DFT results

1. TiMoTe₂Se₂, isolated sheet: LDA (remark: doubtful: it includes the strain energy of another functional's geometry) energy of mixing from TiMoSe4 and TiMoTe4 as such sheets -12.35 meV/atom
2. Ti2Mo2TeSe7, sheet: PBE energy of mixing from TiMoSe4 and TiMoTe4 as such sheets 4.530 meV/atom